Crystal, Space group, Case, Method, Remark, Surface formation energy [J m-2]
orthorhombic AlNi2Y2(100) slab, Immm, 6.2 Å film, PET-OMat-S (machine-learned potential), -, 1.33
orthorhombic TiGeSi(110) slab, F222, 8.4 Å film, rSCAN, doubtful: it includes the strain energy of another functional's geometry, 1.96
rhombohedral Nb3ZrC4(11-20) slab, R-3m, 6.4 Å film, PET-OMAD-S (machine-learned potential), -, 3.32
Pd3Cu, I4/mmm, "(100) surface, 5.7 Å film", PBEsol, -, 1.90
monoclinic MoW2Ta2(010) slab, Cm, 4.5 Å film, EAM (force field), -, 2.27
chalcopyrite CuBS2(110) slab, -, 5.3 Å film, LDA, doubtful: it includes the strain energy of another functional's geometry, 0.73
orthorhombic NiFeB2(010) slab, Pmc21, 11.7 Å film, r2SCAN, doubtful: it includes the strain energy of another functional's geometry, 2.32
tetragonal ZrTiN2(110) slab, P4/mmm, 6.6 Å film, PET-OMAD-S (machine-learned potential), -, 1.30